First-principles data

Sn$_{3}$Zr$_{5}$S (P6$_{3}$/mcm, #193) (DFT-r2SCAN optimised crystal structure) was studied in HSE06 + Boltzmann transport with a constant mean free path (remark: the same calculation in r2SCAN missed its lab check; a component's sign depends on the scattering that is assumed; so anisotropic that a polycrystal's value can lie far from the mean), where its low-field ordinary Hall constant at 295 K for a field applied along the a direction (positive if hole-like) equals -0.140 ×10⁻¹⁰ m³/C, its R$_{H}$ (ordinary, B → 0, B ∥ c, T = 295 K, negative if electron-like) equals 1.79 ×10⁻¹⁰ m³/C and its direction-averaged ordinary low-field Hall coefficient R$_{H}$ at 295 K (negative for electrons) equals 0.505 ×10⁻¹⁰ m³/C.
Within PBEsol + Boltzmann transport with a constant relaxation time, Tl$_{2}$Pd (I4/mcm, #140) (DFT-r2SCAN optimised crystal structure) (remark: the same calculation in r2SCAN missed its lab check on Hall coefficients for a constant mean free path; the mean Hall coefficient's sign depends on the scattering that is assumed) is found to have a low-field ordinary Hall constant at 295 K for a field applied along the a direction (positive if hole-like) of 1.16 ×10⁻¹⁰ m³/C, a R$_{H}$ (ordinary, B → 0, B ∥ c, T = 295 K, negative if electron-like) of -1.01 ×10⁻¹⁰ m³/C and a direction-averaged ordinary low-field Hall coefficient R$_{H}$ at 295 K (negative for electrons) of 0.438 ×10⁻¹⁰ m³/C.
Lu5Sn3 (P63/mcm) (r2SCAN structure) was studied in r²SCAN + Boltzmann transport with a constant relaxation time (remark: this method missed its lab check on Hall coefficients for a constant mean free path; may not be converged), where its low-field ordinary Hall constant at 295 K for a field applied along the a direction (positive if hole-like) equals -19.9 ×10⁻¹⁰ m³/C, its R$_{H}$ (ordinary, B → 0, B ∥ c, T = 295 K, negative if electron-like) equals -8.99 ×10⁻¹⁰ m³/C and its direction-averaged ordinary low-field Hall coefficient R$_{H}$ at 295 K (negative for electrons) equals -16.3 ×10⁻¹⁰ m³/C.
TlLi$_{2}$ (Cmcm, #63) (r2SCAN-relaxed structure, a < c < b) was studied in LAK + Boltzmann transport with a constant relaxation time (remark: the same calculation in r2SCAN missed its lab check on Hall coefficients for a constant mean free path), where its low-field ordinary Hall constant at 295 K for a field applied along the a direction (positive if hole-like) equals 1.56 ×10⁻¹⁰ m³/C, its normal Hall coefficient at 295 K (low field along b, negative for n-type conduction) equals 0.934 ×10⁻¹⁰ m³/C, its R$_{H}$ (ordinary, B → 0, B ∥ c, T = 295 K, negative if electron-like) equals 1.01 ×10⁻¹⁰ m³/C and its direction-averaged ordinary low-field Hall coefficient R$_{H}$ at 295 K (negative for electrons) equals 1.17 ×10⁻¹⁰ m³/C.
Within LAK + Boltzmann transport with a constant mean free path, OsLa$_{3}$ (Pnma, #62) (r2SCAN-optimized geometry with lattice parameters c < a < b) (remark: the same calculation in r2SCAN missed its lab check) is found to have a low-field ordinary Hall constant at 295 K for a field applied along the a direction (positive if hole-like) of 0.480 ×10⁻¹⁰ m³/C, a normal Hall coefficient at 295 K (low field along b, negative for n-type conduction) of -0.187 ×10⁻¹⁰ m³/C, a R$_{H}$ (ordinary, B → 0, B ∥ c, T = 295 K, negative if electron-like) of -2.19 ×10⁻¹⁰ m³/C and a direction-averaged ordinary low-field Hall coefficient R$_{H}$ at 295 K (negative for electrons) of -0.634 ×10⁻¹⁰ m³/C.
Within LAK + Boltzmann transport with a constant mean free path, Mo$_{3}$Se$_{4}$ (R$\bar{3}$, #148) (DFT-r2SCAN optimised crystal structure) (remark: the same calculation in r2SCAN missed its lab check) is found to have a low-field ordinary Hall constant at 295 K for a field applied along the a direction (positive if hole-like) of 11.3 ×10⁻¹⁰ m³/C, a R$_{H}$ (ordinary, B → 0, B ∥ c, T = 295 K, negative if electron-like) of 29.5 ×10⁻¹⁰ m³/C and a direction-averaged ordinary low-field Hall coefficient R$_{H}$ at 295 K (negative for electrons) of 17.4 ×10⁻¹⁰ m³/C.
TlLi$_{3}$ (Fm$\bar{3}$m, #225) (DFT-r2SCAN optimised crystal structure) was studied in r²SCAN + SOC + Boltzmann transport with a constant relaxation time (remark: the same calculation in r2SCAN missed its lab check on Hall coefficients for a constant mean free path), where its 295 K ordinary Hall coeff. (low field, − for electrons, + for holes) equals 0.870 ×10⁻¹⁰ m³/C.
RhMg$_{2}$ (I4/mmm, #139) was studied in PBEsol + Boltzmann transport with electron-phonon scattering (remark: the same calculation in r2SCAN missed its lab check on Hall coefficients for a constant mean free path), where its low-field ordinary Hall constant at 295 K for a field applied along the a direction (positive if hole-like) equals 0.560 ×10⁻¹⁰ m³/C, its R$_{H}$ (ordinary, B → 0, B ∥ c, T = 295 K, negative if electron-like) equals 2.72 ×10⁻¹⁰ m³/C, its direction-averaged ordinary low-field Hall coefficient R$_{H}$ at 295 K (negative for electrons) equals 1.28 ×10⁻¹⁰ m³/C and its phonon-limited μ$_{H}$ at 295 K (from directional averages) equals 21 cm2/V·s.
Within r²SCAN + SOC + Boltzmann transport with a constant relaxation time, Bi$_{8}$Pt$_{5}$I$_{3}$ (C2/m, #12) (r2SCAN-optimized geometry with lattice parameters b < c < a) (remark: the same calculation in r2SCAN missed its lab check on Hall coefficients for a constant mean free path; without dispersion, so weakly bound layers or chains may lie too far apart; so anisotropic that a polycrystal's value can lie far from the mean) is found to have a direction-averaged ordinary low-field Hall coefficient R$_{H}$ at 295 K (negative for electrons) of -0.369 ×10⁻¹⁰ m³/C.
Within LAK + Boltzmann transport with a constant mean free path, SnNi$_{2}$Lu$_{6}$ (Immm, #71) (r2SCAN-relaxed structure, a < b < c) (remark: the same calculation in r2SCAN missed its lab check) is found to have a low-field ordinary Hall constant at 295 K for a field applied along the a direction (positive if hole-like) of -10.0 ×10⁻¹⁰ m³/C, a normal Hall coefficient at 295 K (low field along b, negative for n-type conduction) of 16.0 ×10⁻¹⁰ m³/C, a R$_{H}$ (ordinary, B → 0, B ∥ c, T = 295 K, negative if electron-like) of 6.37 ×10⁻¹⁰ m³/C and a direction-averaged ordinary low-field Hall coefficient R$_{H}$ at 295 K (negative for electrons) of 4.10 ×10⁻¹⁰ m³/C.
Hg$_{3}$La (P6$_{3}$/mmc, #194) (DFT-r2SCAN optimised crystal structure) was studied in r²SCAN + Boltzmann transport with a constant relaxation time (remark: this method missed its lab check on Hall coefficients for a constant mean free path; the mean Hall coefficient's sign depends on the scattering that is assumed), where its low-field ordinary Hall constant at 295 K for a field applied along the a direction (positive if hole-like) equals -1.66 ×10⁻¹⁰ m³/C, its R$_{H}$ (ordinary, B → 0, B ∥ c, T = 295 K, negative if electron-like) equals -0.960 ×10⁻¹⁰ m³/C and its direction-averaged ordinary low-field Hall coefficient R$_{H}$ at 295 K (negative for electrons) equals -1.43 ×10⁻¹⁰ m³/C.
Within LAK + Boltzmann transport with a constant mean free path, β1-AlCu$_{3}$ (Fm$\bar{3}$m, #225) (DFT-r2SCAN optimised crystal structure) (remark: the same calculation in r2SCAN missed its lab check; the lattice has imaginary phonons at 295 K in one or more functionals) is found to have a 295 K ordinary Hall coeff. (low field, − for electrons, + for holes) of 0.508 ×10⁻¹⁰ m³/C.
CuHfSi$_{2}$ (P4/nmm, #129) was studied in r²SCAN + Boltzmann transport with electron-phonon scattering (remark: this method missed its lab check on Hall coefficients for a constant mean free path), where its low-field ordinary Hall constant at 295 K for a field applied along the a direction (positive if hole-like) equals 4.57 ×10⁻¹⁰ m³/C, its R$_{H}$ (ordinary, B → 0, B ∥ c, T = 295 K, negative if electron-like) equals 0.415 ×10⁻¹⁰ m³/C, its direction-averaged ordinary low-field Hall coefficient R$_{H}$ at 295 K (negative for electrons) equals 3.18 ×10⁻¹⁰ m³/C and its phonon-limited μ$_{H}$ at 295 K (from directional averages) equals 16 cm2/V·s.
RhZrP (Pnma, #62) (at the r2SCAN equilibrium geometry, lattice constants ordered b < a < c) was studied in LAK + Boltzmann transport with a constant relaxation time (remark: the same calculation in r2SCAN missed its lab check on Hall coefficients for a constant mean free path; its Fermi surface is small, so slight doping could change this greatly; the mean Hall coefficient's sign depends on the scattering that is assumed), where its low-field ordinary Hall constant at 295 K for a field applied along the a direction (positive if hole-like) equals -136 ×10⁻¹⁰ m³/C, its normal Hall coefficient at 295 K (low field along b, negative for n-type conduction) equals -80.3 ×10⁻¹⁰ m³/C, its R$_{H}$ (ordinary, B → 0, B ∥ c, T = 295 K, negative if electron-like) equals -40.0 ×10⁻¹⁰ m³/C and its direction-averaged ordinary low-field Hall coefficient R$_{H}$ at 295 K (negative for electrons) equals -85.3 ×10⁻¹⁰ m³/C.
Within r²SCAN + SOC + Boltzmann transport with a constant mean free path, NbIr (P4/mmm) (r2SCAN structure) (remark: the same calculation in r2SCAN missed its lab check; the lattice has imaginary phonons at 295 K in one or more functionals) is found to have a low-field ordinary Hall constant at 295 K for a field applied along the a direction (positive if hole-like) of 0.906 ×10⁻¹⁰ m³/C, a R$_{H}$ (ordinary, B → 0, B ∥ c, T = 295 K, negative if electron-like) of 0.602 ×10⁻¹⁰ m³/C and a direction-averaged ordinary low-field Hall coefficient R$_{H}$ at 295 K (negative for electrons) of 0.805 ×10⁻¹⁰ m³/C.
Within HSE06 + Boltzmann transport with a constant relaxation time, MgLu$_{2}$Ge$_{2}$ (P4/mbm, #127) (DFT-r2SCAN optimised crystal structure) (remark: the same calculation in r2SCAN missed its lab check on Hall coefficients for a constant mean free path) is found to have a low-field ordinary Hall constant at 295 K for a field applied along the a direction (positive if hole-like) of -2.50 ×10⁻¹⁰ m³/C, a R$_{H}$ (ordinary, B → 0, B ∥ c, T = 295 K, negative if electron-like) of 14.8 ×10⁻¹⁰ m³/C and a direction-averaged ordinary low-field Hall coefficient R$_{H}$ at 295 K (negative for electrons) of 3.29 ×10⁻¹⁰ m³/C.
Within r²SCAN + Boltzmann transport with a constant mean free path, Pt$_{2}$LaB$_{2}$C (I4/mmm, #139) (DFT-r2SCAN optimised crystal structure) (remark: this method missed its lab check) is found to have a low-field ordinary Hall constant at 295 K for a field applied along the a direction (positive if hole-like) of -2.04 ×10⁻¹⁰ m³/C, a R$_{H}$ (ordinary, B → 0, B ∥ c, T = 295 K, negative if electron-like) of -3.31 ×10⁻¹⁰ m³/C and a direction-averaged ordinary low-field Hall coefficient R$_{H}$ at 295 K (negative for electrons) of -2.46 ×10⁻¹⁰ m³/C.
Ga$_{2}$Hf (I4$_{1}$/amd, #141) (DFT-r2SCAN optimised crystal structure) was studied in PBEsol + Boltzmann transport with a constant mean free path (remark: the same calculation in r2SCAN missed its lab check; a component's sign depends on the scattering that is assumed), where its low-field ordinary Hall constant at 295 K for a field applied along the a direction (positive if hole-like) equals 0.063 ×10⁻¹⁰ m³/C, its R$_{H}$ (ordinary, B → 0, B ∥ c, T = 295 K, negative if electron-like) equals 2.24 ×10⁻¹⁰ m³/C and its direction-averaged ordinary low-field Hall coefficient R$_{H}$ at 295 K (negative for electrons) equals 0.790 ×10⁻¹⁰ m³/C.
NiLa (Cmcm, #63) (r2SCAN-relaxed structure, a < c < b) was studied in PBEsol + Boltzmann transport with a constant mean free path (remark: the same calculation in r2SCAN missed its lab check; so anisotropic that a polycrystal's value can lie far from the mean), where its low-field ordinary Hall constant at 295 K for a field applied along the a direction (positive if hole-like) equals -2.99 ×10⁻¹⁰ m³/C, its normal Hall coefficient at 295 K (low field along b, negative for n-type conduction) equals 0.140 ×10⁻¹⁰ m³/C, its R$_{H}$ (ordinary, B → 0, B ∥ c, T = 295 K, negative if electron-like) equals -0.125 ×10⁻¹⁰ m³/C and its direction-averaged ordinary low-field Hall coefficient R$_{H}$ at 295 K (negative for electrons) equals -0.991 ×10⁻¹⁰ m³/C.
La4B2CI5 (C2/m) (r2SCAN structure, axes b < c < a) was studied in LAK + Boltzmann transport with a constant mean free path (remark: the same calculation in r2SCAN missed its lab check; without dispersion, so weakly bound layers or chains may lie too far apart; a component's sign depends on the scattering that is assumed; so anisotropic that a polycrystal's value can lie far from the mean; numerically unsure, as it hardly conducts in one direction), where its direction-averaged ordinary low-field Hall coefficient R$_{H}$ at 295 K (negative for electrons) equals -245 ×10⁻¹⁰ m³/C.
Li7Pb2 (P-3m1) (r2SCAN structure) was studied in LAK + Boltzmann transport with a constant mean free path (remark: the same calculation in r2SCAN missed its lab check; so anisotropic that a polycrystal's value can lie far from the mean), where its low-field ordinary Hall constant at 295 K for a field applied along the a direction (positive if hole-like) equals 8.80 ×10⁻¹⁰ m³/C, its R$_{H}$ (ordinary, B → 0, B ∥ c, T = 295 K, negative if electron-like) equals 7.61 ×10⁻¹⁰ m³/C and its direction-averaged ordinary low-field Hall coefficient R$_{H}$ at 295 K (negative for electrons) equals 8.40 ×10⁻¹⁰ m³/C.
Within HSE06 + Boltzmann transport with a constant relaxation time, CoSb2 (Pnnm) (r2SCAN structure, axes c < a < b) (remark: the same calculation in r2SCAN missed its lab check on Hall coefficients for a constant mean free path; a component's sign depends on the scattering that is assumed; so anisotropic that a polycrystal's value can lie far from the mean) is found to have a low-field ordinary Hall constant at 295 K for a field applied along the a direction (positive if hole-like) of -0.550 ×10⁻¹⁰ m³/C, a normal Hall coefficient at 295 K (low field along b, negative for n-type conduction) of -0.478 ×10⁻¹⁰ m³/C, a R$_{H}$ (ordinary, B → 0, B ∥ c, T = 295 K, negative if electron-like) of 15.9 ×10⁻¹⁰ m³/C and a direction-averaged ordinary low-field Hall coefficient R$_{H}$ at 295 K (negative for electrons) of 4.96 ×10⁻¹⁰ m³/C.
Cu$_{4}$Zr$_{3}$Ge$_{2}$ (P$\bar{6}$2m, #189) (DFT-r2SCAN optimised crystal structure) was studied in r²SCAN + SOC + Boltzmann transport with a constant mean free path (remark: the same calculation in r2SCAN missed its lab check), where its low-field ordinary Hall constant at 295 K for a field applied along the a direction (positive if hole-like) equals -11.5 ×10⁻¹⁰ m³/C, its R$_{H}$ (ordinary, B → 0, B ∥ c, T = 295 K, negative if electron-like) equals -7.64 ×10⁻¹⁰ m³/C and its direction-averaged ordinary low-field Hall coefficient R$_{H}$ at 295 K (negative for electrons) equals -10.2 ×10⁻¹⁰ m³/C.
L10 RhV (DFT-r2SCAN optimised crystal structure) was studied in r²SCAN + Boltzmann transport with a constant relaxation time (remark: this method missed its lab check on Hall coefficients for a constant mean free path; the lattice has imaginary phonons at 295 K in one or more functionals), where its low-field ordinary Hall constant at 295 K for a field applied along the a direction (positive if hole-like) equals 1.47 ×10⁻¹⁰ m³/C, its R$_{H}$ (ordinary, B → 0, B ∥ c, T = 295 K, negative if electron-like) equals 1.23 ×10⁻¹⁰ m³/C and its direction-averaged ordinary low-field Hall coefficient R$_{H}$ at 295 K (negative for electrons) equals 1.39 ×10⁻¹⁰ m³/C.